Simulation summary

Q: What does GFN1-xTB (tight binding) give for InGaN2 [P-4m2] (+2% biaxial strain in the (100) plane)?
A: The volume per atom is 15 A^3/atom.

Q: What does PBEsol give for Na2Al2S3Se [C2]?
A: The formation energy per atom is -1.2 eV atom⁻¹.

Q: What does r²SCAN give for GdMnFeSi2 [I-4m2] (remark: doubtful)?
A: The volume per atom is 16 A^3/atom.

Task: estimate the SevenNet-l3i5 (machine-learned potential) result for HfMnAu4 [C2/m].
Answer: lowest optical-branch frequency at the BZ center (negative for an imaginary mode) 52.91 1/cm

Task: estimate the SevenNet-0 (machine-learned potential) result for NaIF6 [R-3] (remark: doubtful: it relaxed to a cell whose proportions differ from the given one's by over 8%; without LO-TO splitting).
Answer: highest-frequency Γ mode without LO–TO splitting 558 1/cm

Q: What does LDA give for Heusler TiCo2Al (+2% uniaxial strain along [110])?
A: The magnetic moment per atom is 0.2 μB per atom.
Experimentally, unstrained TiCo2Al (L2_1 Heusler, Fm-3m) has a saturation moment per atom of 0.185 μB.

Q: What does HSE06 give for TiAgGa2 [P4/mmm] (on the lattice of ZrAgGa2)?
A: The lowest optical-branch frequency at the BZ center (negative for an imaginary mode) is 83.72 1/cm.

Task: estimate the DD-RSH-CAM result for Al4AsSb3 [Amm2] (at 2 GPa).
Answer: calculated minimum direct energy gap 1.100 eV

Q: What does EAM (force field) give for CoPt2Cu3 [Cmcm]?
A: The transverse elastic wave velocity in the polycrystal is 1.898 km s⁻¹ and the Debye characteristic temperature from elastic data is 276.7 K.

Task: estimate the PBEsol result for Sc2Te3 [R-3].
Answer: C44 30.71 GPa, Poisson's ratio (Hill) 0.221, longitudinal acoustic velocity (polycrystalline average) 3.654 km s⁻¹, transverse elastic wave velocity in the polycrystal 2.187 km s⁻¹ and Debye characteristic temperature from elastic data 234.8 K

Task: estimate the Hartree-Fock result for In2AlNAs2 [I-4m2].
Answer: calculated energy band gap 5.6 eV

Task: estimate the PET-OMat-S (machine-learned potential) result for Li6AsSb [P-6m2].
Answer: G_VRH 26.20 GPa, Young's modulus (Voigt–Reuss–Hill average) 61.23 GPa, C11 76.42 GPa, C12 18.20 GPa, C13 0.51 GPa and C33 86.02 GPa

Task: estimate the r2SCAN+SOC result for Ni3Pb [Pm-3m].
Answer: average DOS within approximately ±0.2 eV of the Fermi level 0.697 states/eV per atom

Q: What does WC give for Hf2GaBi3 [P-4m2]?
A: The volume per atom is 24 A^3/atom.

Task: estimate the SOGGA result for Cs2K2ZnSb2 [R-3m].
Answer: lowest optical-branch frequency at the BZ center (negative for an imaginary mode) 26.39 1/cm

Q: What does r²SCAN give for Cs2RbKCl3F [Pm]?
A: The electron effective mass is 0.45 m₀.

Task: estimate the LDA+SOC result for Cu2Ag2Al [I4/mmm].
Answer: average DOS within approximately ±0.2 eV of the Fermi level 0.254 states/eV per atom

Q: What does r²SCAN give for LiIrBi2O6 [R3] (-1.2% biaxial strain in the (11-20) plane)?
A: The length of lattice vector c is 13.78 angstrom, the calculated density is 9.519 g/cm³, the mean nearest-neighbour (NN) spacing is 2.049 angstrom, the shortest O–X distance (X in the first shell) is 1.971 angstrom, the longest center-to-vertex distance in the O coordination polyhedron is 2.039 angstrom and the (11-20) out-of-plane strain is 0.919 %.

Task: estimate the r²SCAN result for Sr2IrRuFe2Sn4 [C222].
Answer: magnetic moment per atom 0.6 μB per atom

Q: What does r²SCAN give for BaPtWO6 [P312]?
A: The a is 5.294 angstrom, the length of lattice vector c is 5.704 angstrom, the calculated density is 7.345 g/cm³ and the mean nearest-neighbour (NN) spacing is 2.022 angstrom.

Task: estimate the GFN1-xTB (tight binding) result for Ga2Al2As3Sb [Cmm2].
Answer: volume per atom 24 A^3/atom

Q: What does PBEsol give for InAl4P3As2 [Imm2] (-3.6% biaxial strain in the (001) plane, other dimensions held)?
A: The lowest optical-branch frequency at the BZ center (negative for an imaginary mode) is 56.24 1/cm.

Task: estimate the PET-MAD-S 1.6 (machine-learned potential) result for Mg3Zr2 [R-3m] (+3% biaxial strain in the (0001) plane).
Answer: lowest optical-branch frequency at the BZ center (negative for an imaginary mode) 60.14 1/cm

Task: estimate the PBEsol result for ZrScSb [P4/nmm].
Answer: volume per atom 22 A^3/atom